* Y2AsSe [I41/amd, #141]: r²SCAN density of states at the Fermi energy 0.33 per eV per atom
* La4SiAs2Se [P2/m, #10]: r²SCAN+rVV10 450 nm reflectance 32 %, 550 nm reflectance 29 %, 633 nm reflectance 32 %, 650 nm reflectance 32 %